- EuFe2Si2 (space group No. 139): r²SCAN principal component of the electric field gradient at the silicon site 2.47 ×10²¹ V/m², asymmetry parameter of the electric field gradient at Si 0.04
- Rh2CuZn3 (space group No. 65): r²SCAN principal component of the electric field gradient at the rhodium site 1.42 ×10²¹ V/m², asymmetry parameter of the electric field gradient at Rh 0.06, principal component of the electric field gradient at the copper site 4.47 ×10²¹ V/m², asymmetry parameter of the electric field gradient at Cu 0.16, absolute value of eQV_zz/h at the copper nucleus 23.8 MHz, highest nuclear quadrupole resonance frequency of copper 11.9 MHz
- KTlPaI6 (space group No. 163): r²SCAN+rVV10 principal component of the electric field gradient at the potassium site 0.46 ×10²¹ V/m², asymmetry parameter of the electric field gradient at K 0.00, absolute value of eQV_zz/h at the potassium nucleus 0.674 MHz, highest nuclear quadrupole resonance frequency of potassium 0.337 MHz, principal component of the electric field gradient at the thallium site 3.42 ×10²¹ V/m², asymmetry parameter of the electric field gradient at Tl 0.00
- Ti5Pt4Ga (space group No. 123): r²SCAN principal component of the electric field gradient at the gallium site -9.14 ×10²¹ V/m², asymmetry parameter of the electric field gradient at Ga 0.00, absolute value of eQV_zz/h at the gallium nucleus 37.8 MHz, highest nuclear quadrupole resonance frequency of gallium 18.9 MHz
- CaLaZn2Si2 (space group No. 164): r²SCAN principal component of the electric field gradient at the silicon site -0.53 ×10²¹ V/m², asymmetry parameter of the electric field gradient at Si 0.00
- Zr4AuGaN2 (space group P-6m2): r²SCAN principal component of the electric field gradient at the gallium site -16.5 ×10²¹ V/m², asymmetry parameter of the electric field gradient at Ga 0.00, absolute value of eQV_zz/h at the gallium nucleus 68.1 MHz, highest nuclear quadrupole resonance frequency of gallium 34.0 MHz, principal component of the electric field gradient at the nitrogen site -0.44 ×10²¹ V/m², asymmetry parameter of the electric field gradient at N 0.00
- PtAu14Zn (space group No. 38): r²SCAN principal component of the electric field gradient at the zinc site -2.03 ×10²¹ V/m², asymmetry parameter of the electric field gradient at Zn 0.57, absolute value of eQV_zz/h at the zinc nucleus 5.99 MHz, highest nuclear quadrupole resonance frequency of zinc 1.70 MHz
- Y2Pd4Ga3Ge (space group P-4m2): r²SCAN principal component of the electric field gradient at the yttrium site 3.85 ×10²¹ V/m², asymmetry parameter of the electric field gradient at Y 0.45, principal component of the electric field gradient at the germanium site -5.50 ×10²¹ V/m², asymmetry parameter of the electric field gradient at Ge 0.00, absolute value of eQV_zz/h at the germanium nucleus 26.1 MHz, highest nuclear quadrupole resonance frequency of germanium 4.35 MHz
- Rb3Bi3ZrS8 (space group No. 166): r²SCAN+rVV10 principal component of the electric field gradient at the rubidium site -6.18 ×10²¹ V/m², asymmetry parameter of the electric field gradient at Rb 0.25, absolute value of eQV_zz/h at the rubidium nucleus 20.0 MHz, highest nuclear quadrupole resonance frequency of rubidium 10.1 MHz, principal component of the electric field gradient at the bismuth site -4.62 ×10²¹ V/m², asymmetry parameter of the electric field gradient at Bi 0.70
- Na3Sc2PaTe6 (space group C2/m): r²SCAN+rVV10 principal component of the electric field gradient at the scandium site -0.47 ×10²¹ V/m², asymmetry parameter of the electric field gradient at Sc 0.17, absolute value of eQV_zz/h at the scandium nucleus 2.50 MHz, highest nuclear quadrupole resonance frequency of scandium 0.533 MHz
- Y5Ga2Si2 (space group No. 64): r²SCAN principal component of the electric field gradient at the gallium site 7.66 ×10²¹ V/m², asymmetry parameter of the electric field gradient at Ga 0.10, absolute value of eQV_zz/h at the gallium nucleus 31.7 MHz, highest nuclear quadrupole resonance frequency of gallium 15.9 MHz, principal component of the electric field gradient at the silicon site 2.76 ×10²¹ V/m², asymmetry parameter of the electric field gradient at Si 0.19
- Sr2Cu4As3P (space group P-4m2): r²SCAN principal component of the electric field gradient at the strontium site 1.12 ×10²¹ V/m², asymmetry parameter of the electric field gradient at Sr 0.05, absolute value of eQV_zz/h at the strontium nucleus 8.24 MHz, highest nuclear quadrupole resonance frequency of strontium 1.37 MHz, principal component of the electric field gradient at the phosphorus site -8.14 ×10²¹ V/m², asymmetry parameter of the electric field gradient at P 0.00